crystal	symmetry	case	functional	remark	result
aqueous-phase scission of the gallium–phosphorus bond in Ga(OH)₂(H₂O)-PH₂ (a molecular model for GaP) by H₃PO₄	-	4 further explicit waters, etchant at 1 mol/L, a path on which the metal first binds the new group	PBE0-D3(BJ)/SMD//B3LYP-D4	this method missed its lab check; in ωB97M-V/SMD it lies below a neighboring minimum, so is no barrier from that side; includes the metal's uptake of water; the metal may hold too few waters	Gibbs free energy change from the isolated reactants to transition state 3 (gallium–phosphorus bond scission) at 25 °C -17.8 kJ/mol
a-In₂O₃	-	reaction In-O + H2S → In-SH + H-O of one molecule with one In-O bond, at one 2.1 Å bond picked as typical, with the attacked In bonded to 5 O, and the leaving O to 4 In at angles of 99°, 106° and 126° to the bond	PBE0-D3(BJ) on r²SCAN+rVV10 geometries	barely checked against measurements; a learned potential made the glass; other bonds change too; probably about 0.2 eV too low, to judge by coupled cluster on molecules; the search is unsure in glasses with a metal; includes a lasting rearrangement of the glass	ETS (vs. free gas + empty glass) 3.67 eV
Mo/o-Hf₀.₅Zr₀.₅O₂/Mo stack in short circuit ((001)-oriented Pca2_1 film, (110)-oriented metal)	-	8 cation planes thick, ordered alloy, bcc Mo strained to fit the film, abrupt single-domain model, polarization counted from cubic fluorite	r²SCAN+rVV10	not checked against measurements	out-of-plane electric field in the film (negative when opposite to the polarization) -0.4 MV/cm
a-InGaZnO (In:Ga:Zn = 2:1:3)	-	Zn atom (bonded to 4 O; 3.68 Å from the defect) at an O vacancy (charge +2; the missing O was bonded to 2 Ga and 2 Zn; nearest metals Ga at 2.1 Å, Zn at 2.2 Å, Zn at 2.4 Å, Ga at 2.4 Å and Zn at 3.2 Å)	LAK on r²SCAN geometries	such values missed their lab check; a learned potential made the glass	⁶⁷Zn quadrupolar coupling constant C_Q 16.5 MHz
dissociation of adsorbed MoO₂Cl₂ into adsorbed MoOCl₂ and O on H-covered, Si-terminated tetragonal MoSi₂(112) (7.3 H nm⁻²)	-	1.24 nm² cell	rev-vdW-DF2	the surface itself rearranges; the layer rearranges into a higher form than its reference, and a lower one may exist	ZPE difference between transition state and initial state -0.03 eV
a-Si₂N₂O (1.7 NH₂ nm⁻², 3.4 OH nm⁻², 3.4 NH nm⁻²)	-	etch step (*N)(*O)2SiF + HF(g) + NH3(g) → (*N)(*O)SiF2 + *OH + NH3(g) (HF breaking the Si-O back bond, with NH3 as the proton's relay), at the Si that starts bonded to F at 1.59, O at 1.62, O at 1.62 and N at 1.70 Å, whose 1.62 Å bond breaks, 1.18 nm² cell	r²SCAN+rVV10	one patch of a glass that a learned potential made; one site of one small amorphous model; the saddle covers only a later part of the step; the surface is metastable, as it has a lower form; so low a frequency is only rough	TS imaginary frequency (lower bound) 128 cm^-1
pristine Ru(0001)	-	band of the symmetric C-H stretch of CH3 bonded to Al and Ru (one mode per cell) at the reacting site after the step AlMe3 → AlMe2* + Me*, 1.0 nm² cell	r²SCAN+rVV10	such values missed their lab check in r2SCAN+rVV10; the product may have lower forms	ω_harm 2921 cm^-1; anharmonic wavenumber estimated from a Morse potential 2788 cm^-1; harmonic frequency with H replaced by D 2103 cm^-1
InGaZnO4	P2/m	N on O's site next to Si on Ga's site, with its cations ordered, on the O site with 2 Ga + 2 Zn neighbours at a mean 2.03 Å, net spin 1 μB at charge +3 and 0 μB at charge +2	r2SCAN	the pair isn't bound at some charges; one charge would lose its carrier to a band; such barriers missed their lab check, and real ones can be far lower	classical barrier to hole trapping by the defect in charge state +2, from configuration-coordinate curves 0.53 eV
polar Pca2₁ phase of HfO₂ with 6.25 cat.% Mg and 6.25 cat.% W	-	stress-free, one quasi-random Hf28Mg2W2O64 cell, uniform polarization reversal through the tetragonal structure	r²SCAN+rVV10	not checked against measurements; the tetragonal structure is distorted	ferroelectric switching barrier 64.6 meV per formula unit; ΔE between final and initial polarization states, E_final − E_initial, with dopants kept on their original sites -3.4 meV per formula unit; spontaneous polarisation along c, taken as half the switched charge 53.6 μC/cm²
reaction Rh(acac)(cod)* → Rh(cod)* + acac* on Rh(211) precovered with 4.5 Si per nm²	-	1.78 nm² cell, acac: acetylacetonate, cod: 1,5-cyclooctadiene	harmonic transition-state theory on optB88-vdW//rev-vdW-DF2	the same calculation in rev-vdW-DF2 missed its lab check on clean surfaces' barriers; only an estimate, as no saddle converged; may be too fast, as any rise to the separated fragments isn't counted	log10(k1/s⁻¹), forward step, T = 200 °C 9.1; log10(k1/s⁻¹), forward step, T = 300 °C 9.8; log10(k1/s⁻¹), forward step, T = 400 °C 10.2; common logarithm of the reaction probability per molecule striking the surface from the gas at 300 °C 0.0
clean titanium (0001) surface	-	ordered monolayer of the thiol C4H10S (R-SH → RS* + ½ H2, R = butyl), 3.85 molecules per nm², 2 per cell	r²SCAN+rVV10 on rev-vdW-DF2 geometries	not checked against measurements; r2SCAN+rVV10's magnetism here may be an artefact	work function of the unfunctionalized surface 4.62 eV
low quartz (SiO₂)	-	nearest-neighbor S_O–Hᵢ pair, charge 0, spin 1/2, about C1 symmetry, nucleus: H with 1 S at 2.21 Å, 3 O at 2.40 to 2.48 Å and 1 Si at 2.53 Å, part of the defect and with the most spin	DD-PBE0 on HSE06 geometries	this charge is never the stable one	A_iso(¹H) 1305 MHz; axial component b of the ¹H hyperfine tensor (with A∥ = a + 2b) -3.83 MHz; Voronoi spin population of the atom 0.738 electrons
the aqueous cleavage of the Hf-O bond of Hf(OH)3-OAl(OH)2(H2O) (a cluster model of doped or mixed HfO2) by OH⁻	-	3 further explicit waters, etchant at 1 mol/L, hydrolysis	PBE0-D3(BJ)/SMD//B3LYP-D4	this method missed its lab check; includes the metal's uptake of water; the metal may hold too few waters; forms with a further bridge, which can be much lower, were left out	ΔG‡ (Hf–O cleavage, 25 °C, vs. separated reactants) -45.5 kJ/mol
wurtzite Al0.75Sc0.25N with Ca on 2.08% of the cation sites and O on 2.08% of the anion sites	-	stress-free, one quasi-random Al35Sc12CaN47O cell, uniform polarization reversal through the layered hexagonal structure	r2SCAN	not checked against measurements	ferroelectric switching barrier 136.7 meV per formula unit; ΔE between final and initial polarization states, E_final − E_initial, with dopants kept on their original sites 12.2 meV per formula unit; spontaneous polarisation along c, taken as half the switched charge 115.5 μC/cm²
bare Si(100), with buckled dimers (p(2×2))	-	C atom (in C8H21N2Si; bonded to 3 H and C; one of 6 alike) of reacted SiH2(NHtBu)2 (split into C8H21N2Si (on Si) and H (on Si)), coverage 0.42 per nm²	HSE06 ΔSCF on r²SCAN+rVV10 geometries	its lab check passed, but had no case like this; other products may be lower	C 1s core-level binding energy (CLBE, from the surface's pre-adsorption vacuum level, aligned to one measured peak) 289.99 eV
first transition state in the aqueous cleavage of the Si-O bond of Si(OH)3-OC2H5 (a cluster model of deposited SiO2) by water (helped by H3PO4)	-	3 further explicit waters, etchant at 1 mol/L, associative path; at this point: Si-O forms and H transfer	B3LYP-D4/C-PCM	-	Si-O bond distance (bond to the leaving group) 1.763 Å; magnitude of the imaginary wavenumber 480 cm^-1; bond-forming Si–O distance 2.025 Å; angle θ between the incipient bond and the bond to the leaving group (LG) 178 degrees
Si–H bond oxidation in SiH(OH)₂-H by aqueous HO₂⁻	-	3 further explicit waters, etchant at 1 mol/L, multistep oxidation	ωB97M-V/SMD//B3LYP-D4	this method missed its lab check	reactant-complex free energy at 25 °C, referenced to the free reactants -11.3 kJ/mol; ΔG_TS1 relative to the sum of the isolated reactants (Si–O bond making, T = 25 °C) 21.0 kJ/mol; ΔG of the adduct intermediate with respect to the separate reactants at 25 °C -1.0 kJ/mol; product-complex free energy at 25 °C, referenced to the free reactants -452.0 kJ/mol
an O vacancy in amorphous In-Al oxide (In:Al = 2:1)	-	10 sampled sites that can trap electrons, Fermi level at the conduction band minimum	HSE06	a learned potential made the glass; not checked against measurements	fraction of sites with stable charge state +2 60 %; fraction of sites with stable charge state 0 40 %
a-InGaZnO (In:Ga:Zn = 10:1:1)	-	In atom (bonded to 4 O; to 5 O without the defect; 3.35 Å from the defect) at interstitial H (charge +1; as a hydroxyl; nearest metals In at 2.6 Å, In at 2.6 Å, Zn at 2.7 Å, In at 2.8 Å and In at 3.3 Å)	r2SCAN	such values missed their lab check, which had only other elements; a learned potential made the glass	¹¹⁵In quadrupolar coupling constant C_Q 242 MHz; EFG tensor asymmetry 0.88
aqueous ligand exchange [Al(H₂O)₆]³⁺ + C₈H₄O₄²⁻ → [Al(C₈H₄O₄)(H₂O)₄]⁺ + 2 H₂O	-	ligand, in any protonation state: phthalate	PBE0-D3(BJ)/SMD//B3LYP-D4 with no outer waters	the same calculation in ωB97M-V/SMD missed its lab check; the method's mean absolute error on like measurements is 10.0 log units	log₁₀ K_bind (25 °C) 21.8
a-Ga-Zn-O (cation ratio Ga:Zn = 5:1)	-	Ga atom (bonded to 4 O; 2.41 Å from the defect) at interstitial H (charge +1; as a hydroxyl; nearest metals Ga at 2.4 Å, Ga at 2.5 Å, Ga at 2.9 Å, Ga at 3.1 Å and Zn at 3.3 Å)	LAK on r²SCAN geometries	such values missed their lab check; a learned potential made the glass	⁷¹Ga quadrupole coupling C_Q (eQV_zz/h) -20.9 MHz
Ti₃SiC₂	P6₃/mmc, no. 194	H bound to the Ti vacancy, the lowest of the inequivalent Ti sites, H next to 3 Ti, one Si atom moved from its own site to a site of Ti	r²SCAN+rVV10 on rescaled r²SCAN geometries	not checked against measurements; the lone vacancy reconstructs, with one Si atom moved from its own site to a site of Ti	interstitial H–vacancy binding energy without zero-point correction (positive = attractive) 1.35 eV; H–vacancy binding energy (relative to interstitial H, positive for attraction, with r2SCAN ZPE correction) 1.28 eV
Ge(100)-(2×1), with one H on each dimer atom	-	etch step (*Ge)2(*GeH)Ge• + CH3Cl(g) → (*Ge)2(*GeH)GeCl + CH3(g) (the dangling bond taking Cl from CH3Cl), 1.28 nm² cell	HSE06-D3(BJ)//r²SCAN+rVV10	this method missed its lab check on barriers; semilocal DFT tends to lower or remove radicals' barriers	activation energy from the adsorbed state 0.63 eV; TS energy relative to isolated reactants 0.34 eV; E(TS) − E(adsorbed products) 0.43 eV; overall reaction barrier, taken as the greatest climb from any state to a later one on the energy profile including desorption 0.63 eV
gas-phase silyl group transfer between PtCl₂(CO)₂ and SiHCl₃ producing Pt(SiCl₃)Cl(CO)₂ and HCl	-	-	r²SCAN-D4//ωB97X-D3(BJ)	not checked against measurements; a lower saddle may exist	singlet TS enthalpy at 298 K with respect to the isolated reactants (step 1 of 2) 116.8 kJ/mol
Mo/o-ZrO₂/Mo stack in short circuit ((001)-oriented Pca2_1 film, (110)-oriented metal)	-	8 cation planes thick, bcc Mo strained to fit the film, abrupt single-domain model, polarization counted from cubic fluorite, with 1/2 O added and 1/2 H added for each outermost cation at its top interface, polarized toward the top interface	LDA on r²SCAN+rVV10 geometries	not checked against measurements	electron barrier shift ΔΦe at the upper interface (nonstoichiometric minus stoichiometric) -0.04 eV
Pt(PF₃)* → Pt* + PF₃* on the Si-terminated PtSi(011) surface (b < a < c setting) with 10.1 Si nm⁻² preadsorbed	-	1.58 nm² cell	rev-vdW-DF2	the saddle has no imaginary mode on a rigid slab	breaking Pt-P bond distance at the TS 3.82 Å; transition-state net Bader charge of the adsorbate -1.36 e; ZPE difference between transition state and initial state -0.04 eV
Al2O3 on 4H-SiC(0001)	-	O vacancy (charge 0; 1.8 Å into the amorphous Al2O3 from the interface at the C face (000-1) of 4H-SiC; nearest its centre are Al at 1.5 Å, Al at 1.8 Å and Al at 1.9 Å) in a stack	PBEsol on HSE06 geometries	atoms' shifts narrowly missed their lab check; one small model of the interface	initial-state contribution to the defect-induced O 1s binding-energy shift of an atom 2.7 Å from the defect's center 0.12 eV; initial-state contribution to the defect-induced O 1s binding-energy shift of an atom 2.8 Å from the defect's center -0.07 eV; initial-state contribution to the defect-induced O 1s binding-energy shift ΔEB of an individual atom 2.9 Å from the defect center (algebraically lower of 2 distinct shifts at that distance) -0.16 eV; defect-induced O 1s BE shift without final-state effects (one atom 2.9 Å from the defect center, higher signed value of the 2 site types there) 0.03 eV; initial-state contribution to the defect-induced C 1s binding-energy shift of an atom 2.9 Å from the defect's center -0.02 eV; initial-state contribution to the defect-induced Al 2p binding-energy shift of an atom 3.0 Å from the defect's center 0.13 eV
gas-phase oxidative addition Rh(MeCp) + CH4 → RhH(MeCp)(CH3)	-	-	transition-state theory with Eckart tunneling on PBE0-D3(BJ)//ωB97X-D3(BJ)	the same calculation in ωB97M-V missed its lab check on rates; needs a change of spin, so may be far slower; may be far slower at low pressure	log10 k (k in cm³ molecule⁻¹ s⁻¹, 100 °C, singlet path, high-pressure limit) -13.8; log10 k (k in cm³ molecule⁻¹ s⁻¹, 200 °C, singlet path, high-pressure limit) -13.7; log10 k (k in cm³ molecule⁻¹ s⁻¹, 300 °C, singlet path, high-pressure limit) -13.6; log10 k (k in cm³ molecule⁻¹ s⁻¹, 400 °C, singlet path, high-pressure limit) -13.5
interstitial molecular O₂ in amorphous In-Ga-Zn-O with In:Ga:Zn of 1:3:2	-	mean over sites beside voids	HSE06 (relaxed in HSE06)	a learned potential made the glass; not checked against measurements; it may sooner change its charge at most sites; a lower hop is often missed; one hop doesn't show how mobile it is; the sites that gave a value needn't be typical	minimum energy barrier for one O₂ hop to another site at charge 0 1.82 eV
ZrSiO₄	I4₁/amd, no. 141	Y_Zr, charge +1, spin 1, about C1 symmetry, nucleus: Si with 4 O at 1.60 to 1.66 Å, 3.54 Å from the atom with the most spin	DD-PBE0 on HSE06 geometries	-	Voronoi spin population of the atom -0.008 electrons
a Ga dangling bond (backed by three N) with added SH near the interface of SiO2 on the polar faces of Al0.25Ga0.75N	-	0.6 Å into the Al0.25Ga0.75N from interface 1, the metal face, (0001), of Al0.25Ga0.75N against SiO2	HSE06	one site in one model; a lower structure may be missing; the passivant also bonds to other atoms; the passivant doesn't stay bonded at the defect; the defect moves or rebonds away from this site; a nearby site is lower; a lower state of another sort isn't counted; its depth differs with its charge; this method missed its lab check	+1/0 CTL relative to the Al₀.₂₅Ga₀.₇₅N VBM 1.36 eV
P-4m2 phase of Si₃Ge with tellurium substituted for 1.04% of its silicon atoms (3.8×10²⁰ dopants per cm³)	-	ordered alloy, periodic array of neutral dopants, site beside 2 Si and 2 Ge, at the undoped r2SCAN lattice, site symmetry mm2, no spin-orbit coupling	LAK on r²SCAN geometries	not checked against measurements; another form is close in energy, and other methods may prefer it; its carriers are neither clearly free nor bound	impurity scattering potential for electrons (rms matrix element times cell volume) at q = 0.57 Å⁻¹ and 0.21 eV from the conduction band edge 23 eV Å³